DFT results

Compound  Symmetry  Method  Theoretical lowest direct bandgap [eV]  Theoretical Eg^SOC [eV]  Theoretical Eg^dir (with SOC) [eV]
Cu2Al2TeS3  C2, No. 5  HSE06  2.38  2.35  2.35